{"formula": "BiS3Y4", "sg": "I4/mmm, #139", "xc": "PET-OMat-S (machine-learned potential)", "incompressibility [GPa]": 77}
{"formula": "Co2Ni3Pt3", "sg": "Cm, #8", "xc": "EAM (force field)", "incompressibility [GPa]": 192}
{"formula": "PtS2Se2Ti", "sg": "P-3m1, #164", "xc": "r2SCAN+rVV10", "incompressibility [GPa]": 40}
{"formula": "CaCuTe2", "sg": "P4/mmm", "xc": "MACE-MPA-0 (machine-learned potential)", "incompressibility [GPa]": 42}
{"formula": "C4H6N6Se3", "sg": "C2/c, #15", "xc": "rVV10", "incompressibility [GPa]": 18}
{"formula": "CoPdPtTe6", "sg": "P312, #149", "xc": "MACE-MPA-0 (machine-learned potential)", "incompressibility [GPa]": 49}
{"formula": "TiNbPd4", "sg": "C2/m", "xc": "MACE-MPA-0 (machine-learned potential)", "incompressibility [GPa]": 167}
{"formula": "HgS4Te2Zn5", "sg": "R3, #146", "xc": "PET-OMat-S (machine-learned potential)", "incompressibility [GPa]": 55}
{"formula": "Ba2BiO2SbTe3", "sg": "Cm, #8", "xc": "MACE-MPA-0 (machine-learned potential)", "incompressibility [GPa]": 30}
{"formula": "BaF6Mn2", "sg": "P-31m, #162", "xc": "PBEsol", "incompressibility [GPa]": 60}
{"formula": "Y4AlIn3O12", "sg": "P-1", "xc": "MACE-MPA-0 (machine-learned potential)", "incompressibility [GPa]": 158}
{"formula": "Mn4Ni3Al", "sg": "Immm", "xc": "MACE-MPA-0 (machine-learned potential)", "remark": "doubtful: it relaxed to a cell whose proportions differ from the given one's by over 8%", "incompressibility [GPa]": 102}